Calculated properties

With r²SCAN+rVV10, we obtain for Na2AsTe2 (P212121) a conduction-band density-of-states effective mass of 3.0 m_e, an effective density of states for electrons at T = 300 K of 1.3e+20 cm^-3, an energy separation between the two lowest conduction bands of 0.00 eV, an effective hole mass of 2.4 m_e, a valence band DOS mass of 3.5 m_e and an effective valence band density of states (300 K) of 1.6e+20 cm^-3.
Calculations on Y2Fe2O7 (Fd-3m) with r²SCAN+U yield an average Bader volume of Y of 11.9 Å³, an average Bader volume of Fe of 7.0 Å³ and an average Bader volume of O of 12.5 Å³.
Calculations on Ti2CoCu (P4/mmm) with r2SCAN meta-GGA yield a CIELAB lightness L* of 73, an a* coordinate in CIELAB color space of -1, a b* of -4 and a CIELAB chroma C* of 4.
With r2SCAN meta-GGA, we obtain for La4YIn5 (P4/mmm) an absorption cross section per unit volume of a small sphere in water from 400 to 700 nm of 18 μm²/μm³ and an absorption cross section per unit volume of a small sphere in water from 700 to 1350 nm of 4.0 μm²/μm³.